Q: What does GGA-PBEsol give for LaNiO2 (P4/mmm) ((001) biaxial strain, ε_∥ = -2.4%, ε_⊥ = 0)?
A: The lowest optical phonon at the zone centre (negative if imaginary) is 103.4 cm⁻¹.

Q: What does LDA give for ZrVBr6 (P-31m) (pressurized to 4.5 GPa)?
A: The largest spin moment on one atom is 2.054 μB.

Q: What does HISS give for TaNb2IrNi2 (I4/mmm)?
A: The calculated band gap is 0.00 eV.

Task: estimate the N12 result for Al6BAs7 (R3m).
Answer: volume 21.1 Å³ per atom

Q: What does LDA give for Na2HgBr2Cl2 (Cmmm) (remark: doubtful: it includes the strain energy of another functional's geometry)?
A: The energy of mixing from Na2HgBr4 and Na2HgCl4 in the Cmmm structure is -16.58 meV/atom.

Task: estimate the GGA-PBEsol result for BaAuAl2Ge (I4mm).
Answer: resistivity times mean free path, ρλ (in the basal plane) 18.05 10⁻¹⁶ Ω m², resistivity times mean free path, ρλ (along c) 50.81 10⁻¹⁶ Ω m², Poisson's ratio (Hill average) 0.261, longitudinal speed of sound in a polycrystal 4.219 km/s, transverse speed of sound in a polycrystal 2.400 km/s and elastic Debye temperature 284.3 K

Task: estimate the rVV10 result for HgAlSI (P3m1).
Answer: elastic constant C13 8.06 GPa, elastic constant C33 29.34 GPa, elastic constant C44 4.92 GPa, Poisson's ratio (Hill average) 0.290, longitudinal speed of sound in a polycrystal 2.722 km/s and transverse speed of sound in a polycrystal 1.481 km/s

Task: estimate the PBEsol+DMFT result for Mn8N (Fm-3m).
Answer: largest lasting moment of a d shell in the paramagnet 3.778 μB and largest instantaneous moment of a d shell 3.882 μB